DFT results

* adsorbate-free Co(0001), surface Co atom (bonded to 9 Co, and to O of the adsorbate; 0.1 Å above the adsorbate-free surface's top heavy atom) beside intact adsorbed H2O, surface concentration Γ = 1.19 nm⁻²: RPBE ΔSCF on r2SCAN+rVV10 geometries (remark: its calibration, in a metal, may not carry over; about the mean of a spin-split line) Co 2p3/2 binding energy (referenced to the Fermi level, calibrated to one measured line) 778.14 eV
* adsorbate-free CoSi$_{2}$(111) cut to expose an intact Si-Co-Si sandwich layer, surface Co atom (bonded to 7 Si, and to Ru of the adsorbate; 0.7 Å below the adsorbate-free surface's top heavy atom) beside intact adsorbed RuO4, surface concentration Γ = 0.91 nm⁻²: r2SCAN ΔSCF on r2SCAN+rVV10 geometries (remark: its lab check passed, but had no case like this; partly dissociated, with a bond stretched by over 18%; may be in another magnetic state; its calibration, in a metal, may not carry over; at best metastable, as a reacted form is lower; a bond of the surface opens) Co 2p3/2 binding energy (referenced to the Fermi level, calibrated to one measured line) 777.98 eV
* adsorbate-free Pt(111), Co atom (in C12H9Co2O6; bonded to 4 C; one of 2 alike) of reacted dicobalt hexacarbonyl tert-butylacetylene (split into C12H9Co2O6 (on Pt) and H (on Pt)), surface concentration Γ = 0.94 nm⁻²: RPBE ΔSCF on r2SCAN+rVV10 geometries (remark: its lab check passed, but had no case like this; its calibration, in a metal, may not carry over; other products may be lower; less sure for a transition metal in a compound) Co 2p3/2 binding energy (referenced to the Fermi level, calibrated to one measured line) 779.14 eV